Calculated properties

At the r2SCAN+rVV10 level, 1L Ga$_{2}$S$_{2}$Se (α-In$_{2}$Se$_{3}$ prototype, bottom→top S-Ga-S-Ga-Se) (fixed-lattice homogeneous reversal starting from fourfold metal below and sixfold above, s the path length over all atoms, polar form whose fourfold metal lies below) (remark: not checked against measurements) shows an electrostatic potential difference Δφ at reaction coordinate s = 4.28 Å, vacuum above minus below of 1.71 V.